Simulation summary

Calculations on tetragonal Cd₂SSe (P4̄m2) (strained +2.4% in shear between [100] and [001]) with Stillinger-Weber (force field) yield an energy relative to the unstrained structure of 1.924 meV atom⁻¹ and a shearing stress (τ) of 0.976 GPa.
With r²SCAN, we obtain for R8 silicon (R3̄) (under biaxial strain of +2% in the (0001) plane) an energy relative to the unstrained structure of 8.982 meV atom⁻¹ and a ⟨σ_∥⟩ (tension positive) of 3.938 GPa.
With GFN1-xTB (tight binding), we obtain for monoclinic AsIn₈P₆Sb (Cm) (strained +1.12% in shear between [001] and [010]) an energy relative to the unstrained structure of -2.401 meV atom⁻¹ and a shearing stress (τ) of 0.130 GPa.
With SevenNet-0 (machine-learned potential), we obtain for Zn2HfSnO6 (R3) (-2.4% biaxial strain in the (11-20) plane) an energy relative to the unstrained structure of 11.32 meV atom⁻¹ and a ⟨σ_∥⟩ (tension positive) of -6.555 GPa.
Calculations on Hf2SnSiO8 (I-4m2) (+2% biaxial strain in the (001) plane) with GGA-PBEsol yield an energy relative to the unstrained structure of 9.770 meV atom⁻¹ and a ⟨σ_∥⟩ (tension positive) of 6.459 GPa.
Calculations on HfZr3Se8 (C2/m) (+1.2% uniaxial strain along [100]) with PET-OMat-S (machine-learned potential) yield an energy relative to the unstrained structure of 0.622 meV atom⁻¹ and a stress along the uniaxial loading direction (positive for tension) of 0.626 GPa.
With PET-OMat-S (machine-learned potential), we obtain for C14 Mn₂Ti (under biaxial strain of -2% in the (0001) plane) an energy relative to the unstrained structure of 9.772 meV atom⁻¹ and a ⟨σ_∥⟩ (tension positive) of -6.399 GPa.
Calculations on monoclinic cadmium metastannate (CdSnO₃) (C2/m) (under biaxial strain of +0.8% in the (100) plane) with GGA-PBEsol yield an energy relative to the unstrained structure of 0.625 meV atom⁻¹ and a ⟨σ_∥⟩ (tension positive) of 1.138 GPa.